Simulation summary

crystal & symmetry & system & theory & remark & result \\
\hline
Be1 Cd2 Mg3 S3 Te3 & Cm, monoclinic & - & PET-OMat-S+D3(BJ) (machine-learned potential) & - & transverse speed of sound in a polycrystal 1.872 km/s; elastic Debye temperature 211.6 K \\
(110) Fe4 Mo1 surface & I4/m, tetragonal & 18.0 Å film & r2SCAN meta-GGA & doubtful & net moment 1.86 μB/atom \\